DFT results

* O vacancy holding one H in amorphous In-Nb oxide (In:Nb = 5:1), averaged across sites: r²SCAN (remark: a learned potential made the glass; not checked against measurements) reaction energy per H for filling the vacancy from H2 gas (negative = favorable), charge state 0 when empty and +1 when filled, Fermi level at the CBM -0.44 eV, reaction energy per H for filling the vacancy from H2 gas (negative = favorable), charge state +2 when empty and +1 when filled, Fermi level at the CBM 0.07 eV